Simulation summary

ordered Si0.5Ge0.5 [Imm2, orthorhombic] by hybrid DFT (HSE06) -> calculated minimum direct band gap 1.011 eV
IrCo3GeSi3 [Pm] by DFT-PBEsol -> net magnetic moment μ 0.05 μB per atom
RbNaCO3 [P3m1, trigonal], uniaxially strained by -1.5% along [0001] by r2SCAN+D4 -> calculated minimum direct band gap 3.556 eV
Co3Mn4O6F6 [I-43m, cubic] by PBE+U -> heat of formation -1.86 eV/atom
Ca2ZrSnO6 [P4/mmm, tetragonal] by MACE-MPA-0 (machine-learned potential) -> V/N 13.9 A^3/atom
PdNiZn2 [P4/mmm, tetragonal] by PET-OMat-S (machine-learned potential) -> V/N 13.2 A^3/atom
CeAl4 [I4/mmm, tetragonal] by DFT-PBEsol -> frequency of the lowest Γ-point optical mode (negative values denote imaginary frequencies) 113.5 cm-1
HfO2, sheet by DFT-PBE -> ionization potential (IP) 7.88 eV
In3Cu3Sn2 [Pmm2, orthorhombic] by DFT-PBEsol -> electronic density of states near the Fermi level (within about 0.2 eV) 0.376 states/eV per atom
Ga3PAs2 [P3m1, trigonal] by PET-OMAD-S (machine-learned potential) -> heat of formation -0.33 eV/atom
YTlBr4 [Cmmm, orthorhombic], uniaxially strained by +1.5% along [001] by HSE06@PBE -> calculated minimum direct band gap 4.006 eV
CsCuSe2 [Cmcm, orthorhombic] by DFT (LDA) -> hole effective mass (harmonic mean over directions) 1.770 m0
AgCuAl2 [P2/m, monoclinic], under biaxial strain of +2.4% in the (001) plane, other dimensions fixed by EAM (force field) (remark: doubtful: it relaxed to a cell whose proportions differ from the given one's by over 8%) -> strain energy 14.54 meV per atom, average in-plane normal stress (+ tensile, − compressive) 5.769 GPa
Ag2CuAl2 [Immm, orthorhombic] by DFT-PBE -> electronic density of states near the Fermi level (within about 0.2 eV) 0.294 states/eV per atom
MgCd2CoO4 [P3m1, trigonal] by DFT-PBE (remark: not the ground state) -> V/N 14.3 A^3/atom
PbSiGe2 [Cm], P1 order with 50% unlike pairs by PET-OMat-S (machine-learned potential) -> V/N 27.3 A^3/atom